{"formula": "tetragonal Mg2CoIr5B2", "sg": "P4/mbm", "case": "(110) face", "xc": "RPBE", "energy of hydrogen adsorption with the revised Perdew–Burke–Ernzerhof (RPBE) functional [eV]": -0.80, "energy of sulfur adsorption with the revised Perdew–Burke–Ernzerhof (RPBE) functional [eV]": -2.209, "RPBE adsorption energy of H relative to that of S [eV]": 1.41}
{"formula": "hexagonal Hf3GeN2", "sg": "P63/mmc", "case": "(10-10) face", "xc": "RPBE", "energy of hydrogen adsorption with the revised Perdew–Burke–Ernzerhof (RPBE) functional [eV]": -0.30, "energy of nitrogen adsorption with the revised Perdew–Burke–Ernzerhof (RPBE) functional [eV]": -0.84, "RPBE adsorption energy of H relative to that of N [eV]": 0.542}
{"formula": "hexagonal UIrAl", "sg": "P-62m", "case": "(11-21) face", "xc": "RPBE", "energy of hydrogen adsorption with the revised Perdew–Burke–Ernzerhof (RPBE) functional [eV]": -0.30, "RPBE adsorption energy of CO [eV]": -1.516, "ΔE(*H) − ΔE(*CO) (GGA-RPBE) [eV]": 1.21}
{"formula": "tetragonal NdRh2GeSi", "sg": "P4/mmm", "case": "(001) face, slab: large", "xc": "RPBE", "energy of hydrogen adsorption with the revised Perdew–Burke–Ernzerhof (RPBE) functional [eV]": -0.14, "RPBE adsorption energy of CO [eV]": -0.878, "ΔE(*H) − ΔE(*CO) (GGA-RPBE) [eV]": 0.73}
{"formula": "chalcopyrite ZnSnP2", "sg": "I-42d", "case": "(110) surface", "xc": "RPBE", "energy of hydrogen adsorption with the revised Perdew–Burke–Ernzerhof (RPBE) functional [eV]": -0.38}
{"formula": "tetragonal Cu3SbTe4", "sg": "I-42m", "case": "(112) face", "xc": "RPBE", "remark": "relaxed again to a volume 9% larger than its try's", "energy of hydrogen adsorption with the revised Perdew–Burke–Ernzerhof (RPBE) functional [eV]": -0.12}
{"formula": "tetragonal Th3Si2", "sg": "P4/mbm", "case": "(201) face", "xc": "RPBE", "energy of hydrogen adsorption with the revised Perdew–Burke–Ernzerhof (RPBE) functional [eV]": -0.76}
{"formula": "Pd6Ag5Sb", "sg": "Immm", "case": "(123) surface", "xc": "RPBE", "energy of hydrogen adsorption with the revised Perdew–Burke–Ernzerhof (RPBE) functional [eV]": -0.23, "energy of sulfur adsorption with the revised Perdew–Burke–Ernzerhof (RPBE) functional [eV]": -0.756, "RPBE adsorption energy of H relative to that of S [eV]": 0.52}
{"formula": "rhombohedral ordered Ta0.5Nb0.5C", "sg": "R-3m", "case": "(10-14) face", "xc": "RPBE", "energy of hydrogen adsorption with the revised Perdew–Burke–Ernzerhof (RPBE) functional [eV]": 0.19, "RPBE adsorption energy of OH [eV]": -0.63, "ΔE(*H) − ΔE(*OH) (GGA-RPBE) [eV]": 0.82}
{"formula": "hexagonal PuIr3B2", "sg": "P6/mmm", "case": "(10-10) face", "xc": "RPBE", "energy of hydrogen adsorption with the revised Perdew–Burke–Ernzerhof (RPBE) functional [eV]": -0.90, "energy of sulfur adsorption with the revised Perdew–Burke–Ernzerhof (RPBE) functional [eV]": -2.527, "RPBE adsorption energy of H relative to that of S [eV]": 1.62}
{"formula": "orthorhombic Fe5Ga3", "sg": "Cmmm", "case": "(221) face", "xc": "RPBE", "energy of hydrogen adsorption with the revised Perdew–Burke–Ernzerhof (RPBE) functional [eV]": -0.71, "energy of chlorine adsorption with the revised Perdew–Burke–Ernzerhof (RPBE) functional [eV]": -1.25, "RPBE adsorption energy of H relative to that of Cl [eV]": 0.54}
{"formula": "rhombohedral CdInAsS", "sg": "R3m", "case": "(11-20) face", "xc": "RPBE", "remark": "relaxed again to a volume 9% larger than its try's", "energy of hydrogen adsorption with the revised Perdew–Burke–Ernzerhof (RPBE) functional [eV]": 0.61}
{"formula": "tetragonal NdAgAs2", "sg": "P4/nmm", "case": "(112) face", "xc": "RPBE", "energy of hydrogen adsorption with the revised Perdew–Burke–Ernzerhof (RPBE) functional [eV]": -0.04, "RPBE adsorption energy of CH3 [eV]": 0.88, "ΔE(*H) − ΔE(*CH3) (GGA-RPBE) [eV]": -0.92}
{"formula": "NiAs-type CuSn", "sg": "P63/mmc", "case": "(11-22) face", "xc": "RPBE", "energy of hydrogen adsorption with the revised Perdew–Burke–Ernzerhof (RPBE) functional [eV]": 0.29, "RPBE adsorption energy of OH [eV]": 0.22, "ΔE(*H) − ΔE(*OH) (GGA-RPBE) [eV]": 0.07}
{"formula": "cubic ZrRh3B", "sg": "Pm-3m", "case": "(100) face", "xc": "RPBE", "energy of hydrogen adsorption with the revised Perdew–Burke–Ernzerhof (RPBE) functional [eV]": -0.51, "energy of sulfur adsorption with the revised Perdew–Burke–Ernzerhof (RPBE) functional [eV]": -2.80, "RPBE adsorption energy of H relative to that of S [eV]": 2.30}
{"formula": "orthorhombic Mn3Co3Ga2", "sg": "Pmmm", "case": "(001) face", "xc": "RPBE", "energy of hydrogen adsorption with the revised Perdew–Burke–Ernzerhof (RPBE) functional [eV]": -0.48, "RPBE adsorption energy of OH [eV]": -0.65, "ΔE(*H) − ΔE(*OH) (GGA-RPBE) [eV]": 0.17}
{"formula": "Fe5Ni3", "sg": "P4/mmm", "case": "(104) surface, slab: large", "xc": "RPBE", "energy of hydrogen adsorption with the revised Perdew–Burke–Ernzerhof (RPBE) functional [eV]": -0.565}
{"formula": "Mn3Co4Ge", "sg": "I4/mmm", "case": "(001) surface", "xc": "RPBE", "energy of hydrogen adsorption with the revised Perdew–Burke–Ernzerhof (RPBE) functional [eV]": -0.46, "RPBE adsorption energy of OH [eV]": -0.36, "ΔE(*H) − ΔE(*OH) (GGA-RPBE) [eV]": -0.09}
{"formula": "LaCu3Si2", "sg": "C2/m", "xc": "RPBE", "energy of hydrogen adsorption with the revised Perdew–Burke–Ernzerhof (RPBE) functional [eV]": -0.31}
{"formula": "monoclinic LaNi2In2", "sg": "C2/m", "case": "(310) face", "xc": "RPBE", "energy of hydrogen adsorption with the revised Perdew–Burke–Ernzerhof (RPBE) functional [eV]": -0.18, "RPBE adsorption energy of OH [eV]": -0.85, "ΔE(*H) − ΔE(*OH) (GGA-RPBE) [eV]": 0.67}
{"formula": "trigonal Mn2Co3Al", "sg": "P-3m1", "case": "(10-12) face, slab: large", "xc": "RPBE", "energy of hydrogen adsorption with the revised Perdew–Burke–Ernzerhof (RPBE) functional [eV]": -0.73, "energy of chlorine adsorption with the revised Perdew–Burke–Ernzerhof (RPBE) functional [eV]": -1.64, "RPBE adsorption energy of H relative to that of Cl [eV]": 0.91}
{"formula": "rhombohedral Hf2SiSe2", "sg": "R-3m", "case": "(0001) face", "xc": "RPBE", "energy of hydrogen adsorption with the revised Perdew–Burke–Ernzerhof (RPBE) functional [eV]": 1.02}
{"formula": "tetragonal Nb2Ir", "sg": "P42/mnm", "case": "(001) face", "xc": "RPBE", "energy of hydrogen adsorption with the revised Perdew–Burke–Ernzerhof (RPBE) functional [eV]": -0.91}
{"formula": "KMo3Te3", "sg": "P63/m", "case": "(10-10) surface", "xc": "RPBE", "remark": "relaxed again to a volume 10% larger than its try's", "energy of hydrogen adsorption with the revised Perdew–Burke–Ernzerhof (RPBE) functional [eV]": 0.89, "RPBE adsorption energy of OH [eV]": 0.07, "ΔE(*H) − ΔE(*OH) (GGA-RPBE) [eV]": 0.82}